compound	space group	case	functional	magnetic moment per atom [Bohr magnetons per atom]
tau-AlMn	#123	uniaxially strained by +1% along [100]	HISS	2.1